Formula, Symmetry, Case, Method, Remark, Result
BaIrCu, C2/m, "(100) surface, 15.9 Å film", GGA-PBEsol, -, surface energy σ 0.64 J/m2
TiBr2, -, "vanadium on the Ti site in a sheet, 25% V", r²SCAN, "doubtful: the cells may be in different spin or electronic states, so their differences needn't come from the stated change", electron affinity χ 3.73 eV